| Formula | Symmetry | System | Theory | Remark | Result |
|---|---|---|---|---|---|
| Ag<sub>2</sub>CdGeO<sub>3</sub>Se | Cm, no. 8 | - | DFT (PBEsol) | - | average DOS within approximately ±0.2 eV of the Fermi level 0.068 states/eV per atom; Voigt–Reuss–Hill shear modulus 10.39 GPa; Hill-averaged Young's modulus 29.83 GPa; isotropic Poisson ratio (VRH) 0.435; longitudinal sound speed in the polycrystalline material 3.688 km/s; speed of sound (shear waves, polycrystal) 1.247 km/s |
| Hf<sub>3</sub>MoCo<sub>2</sub>Ge<sub>3</sub> | Amm2, no. 38 | - | r2SCAN meta-GGA | - | average DOS within approximately ±0.2 eV of the Fermi level 0.499 states/eV per atom; Voigt–Reuss–Hill shear modulus 95.09 GPa; Hill-averaged Young's modulus 243.1 GPa; isotropic Poisson ratio (VRH) 0.278; longitudinal sound speed in the polycrystalline material 5.205 km/s; speed of sound (shear waves, polycrystal) 2.886 km/s |
| VPd3 | P63/mmc | +0.75% biaxial strain in the (0001) plane | rVV10 | - | average DOS within approximately ±0.2 eV of the Fermi level 0.837 states/eV per atom; spin polarization ratio near the Fermi energy 66.95 %; largest local spin magnetic moment μ<sub>spin</sub> 1.087 μB; MAE (positive for easy axis) -0.092 meV per atom; magnetocrystalline anisotropy energy density (positive for an easy axis) -0.967 MJ/m³; M<sub>orb</sub> for the most magnetic atomic species 0.002 μB |
| CuGaOTe | P4/nmm, no. 129 | - | BEEF-vdW | - | average DOS within approximately ±0.2 eV of the Fermi level 0.516 states/eV per atom |
| LaLuMn<sub>2</sub>Al<sub>6</sub> | Fm-3m, no. 225 | - | WC | - | average DOS within approximately ±0.2 eV of the Fermi level 0.375 states/eV per atom |
| Hf2CoCu3Al2 | P3m1 | +1.6% uniaxial strain along [11-20], other dimensions held | r2SCAN meta-GGA | - | average DOS within approximately ±0.2 eV of the Fermi level 0.488 states/eV per atom; E<sub>strain</sub> 3.131 meV per atom; σ (uniaxial, tension positive) 4.123 GPa |
| Zr3Ta3Ir2 | Pmm2 | - | r2SCAN meta-GGA | - | average DOS within approximately ±0.2 eV of the Fermi level 0.729 states/eV per atom |
| MgIn | C2/m, no. 12 | - | DFT (PBEsol) | - | average DOS within approximately ±0.2 eV of the Fermi level 0.420 states/eV per atom |
| BaZnPb2 | I4/mmm | +1% uniaxial strain along [110] | DFT (PBEsol) | - | average DOS within approximately ±0.2 eV of the Fermi level 0.476 states/eV per atom; E<sub>strain</sub> 0.358 meV per atom; σ (uniaxial, tension positive) 0.442 GPa |
| Rh<sub>4</sub>CuAl<sub>3</sub> | R-3m, no. 166 | +1% axial strain in the [1-100] direction | optB88-vdW | - | average DOS within approximately ±0.2 eV of the Fermi level 0.361 states/eV per atom |
| La<sub>5</sub>TiSe<sub>4</sub> | I4/m, no. 87 | - | HSE06 hybrid DFT | - | average DOS within approximately ±0.2 eV of the Fermi level 0.450 states/eV per atom; spin polarization ratio near the Fermi energy -13.17 %; largest local spin magnetic moment μ<sub>spin</sub> 2.537 μB |
| AuHgS | Cmcm, no. 63 | - | optPBE-vdW | - | average DOS within approximately ±0.2 eV of the Fermi level 0.676 states/eV per atom |
| Na<sub>2</sub>FeRuS<sub>6</sub> | R-3, no. 148 | - | DFT-LDA | - | average DOS within approximately ±0.2 eV of the Fermi level 0.802 states/eV per atom; spin polarization ratio near the Fermi energy 7.39 %; largest local spin magnetic moment μ<sub>spin</sub> 1.736 μB |
| CaGa<sub>2</sub>Sb | P4/mmm, no. 123 | - | DFT (PBEsol) | - | average DOS within approximately ±0.2 eV of the Fermi level 0.417 states/eV per atom |
| Pb<sub>5</sub>SiC<sub>4</sub> | R3m, no. 160 | - | rev-vdW-DF2 | - | average DOS within approximately ±0.2 eV of the Fermi level 0.394 states/eV per atom |
| RuCu<sub>2</sub>Al<sub>3</sub> | P-3m1, no. 164 | - | LAK | - | average DOS within approximately ±0.2 eV of the Fermi level 0.305 states/eV per atom |
| NiGeOS | P4/nmm, no. 129 | - | LDA (VWN) | - | average DOS within approximately ±0.2 eV of the Fermi level 0.464 states/eV per atom |
| HfTaAg | P4/nmm, no. 129 | - | DFT-LDA | - | average DOS within approximately ±0.2 eV of the Fermi level 0.842 states/eV per atom |
| Sr<sub>2</sub>Fe<sub>2</sub>BiAsN | Cm, no. 8 | - | DFT (PBEsol) | - | average DOS within approximately ±0.2 eV of the Fermi level 0.629 states/eV per atom; spin polarization ratio near the Fermi energy -3.61 %; largest local spin magnetic moment μ<sub>spin</sub> 1.625 μB |
| Ba<sub>3</sub>Si<sub>4</sub> | Immm, no. 71 | lattice parameters set to Ba<sub>3</sub>Ge<sub>4</sub> values | DFT (PBEsol) | - | average DOS within approximately ±0.2 eV of the Fermi level 0.590 states/eV per atom |
| Co<sub>2</sub>Ag<sub>3</sub>Al<sub>3</sub> | P4/mmm, no. 123 | - | r2SCAN meta-GGA | - | average DOS within approximately ±0.2 eV of the Fermi level 0.360 states/eV per atom; spin polarization ratio near the Fermi energy -19.76 %; largest local spin magnetic moment μ<sub>spin</sub> 1.254 μB |
| MgFeRh4Al2 | P4/mmm | - | DFT (PBEsol) | - | average DOS within approximately ±0.2 eV of the Fermi level 0.209 states/eV per atom; spin polarization ratio near the Fermi energy 18.14 %; Voigt–Reuss–Hill shear modulus 105.5 GPa; Hill-averaged Young's modulus 268.1 GPa; elastic tensor component C<sub>11</sub> 343.8 GPa; elastic tensor component C<sub>12</sub> 112.6 GPa |
| PbP | R-3m, no. 166 | - | MGGAC | - | average DOS within approximately ±0.2 eV of the Fermi level 0.179 states/eV per atom; average Fermi velocity 6.917 10⁵ m/s |
| LaZrPd<sub>6</sub> | P4/mmm, no. 123 | -0.75% axial strain in the [100] direction | r²SCAN-L | - | average DOS within approximately ±0.2 eV of the Fermi level 0.185 states/eV per atom; E<sub>strain</sub> 0.467 meV per atom; σ (uniaxial, tension positive) -1.104 GPa |
| Cr3Ge | Fm-3m | +0.5% biaxial strain in the (111) plane | DFT-LDA | - | average DOS within approximately ±0.2 eV of the Fermi level 1.041 states/eV per atom; average Fermi velocity 2.790 10⁵ m/s; largest local spin magnetic moment μ<sub>spin</sub> 0.000 μB; spin polarization ratio near the Fermi energy -66.77 % |
| MgLa<sub>3</sub>N | Pmmm, no. 47 | - | PBEsol+D3(BJ) | - | average DOS within approximately ±0.2 eV of the Fermi level 1.084 states/eV per atom |
| Ba<sub>2</sub>Ag<sub>4</sub>CuGe<sub>3</sub> | P-4m2, no. 115 | - | mBEEF | doubtful | average DOS within approximately ±0.2 eV of the Fermi level 0.410 states/eV per atom |
| Ag2CuSnSe4 | I-4, tetragonal | - | GAM | - | average DOS within approximately ±0.2 eV of the Fermi level 0.672 states/eV per atom |
| Ru<sub>3</sub>Co<sub>2</sub> | I4/mmm, no. 139 | +2.4% axial strain in the [001] direction | HSEsol | doubtful: the cells may be in different spin or electronic states, so their differences needn't come from the stated change | average DOS within approximately ±0.2 eV of the Fermi level 0.529 states/eV per atom; spin polarization ratio near the Fermi energy 5.46 %; largest local spin magnetic moment μ<sub>spin</sub> 2.135 μB |
| Ta<sub>4</sub>B<sub>3</sub>P | R-3m, no. 166 | lattice parameters set to Ta<sub>4</sub>C<sub>3</sub>P values | r²SCAN+SOC | - | average DOS within approximately ±0.2 eV of the Fermi level 0.320 states/eV per atom |
| Mg<sub>2</sub>LaAs<sub>2</sub> | P-3m1, no. 164 | (0001) plane strained biaxially by +3% | HSE06 hybrid DFT | - | average DOS within approximately ±0.2 eV of the Fermi level 0.321 states/eV per atom |
| YbScRh<sub>2</sub>Te<sub>2</sub> | P-4m2, no. 115 | (001) plane strained biaxially by -1% | DFT (PBEsol) | doubtful: two programs disagree under PBEsol | average DOS within approximately ±0.2 eV of the Fermi level 0.560 states/eV per atom; E<sub>strain</sub> 2.643 meV per atom |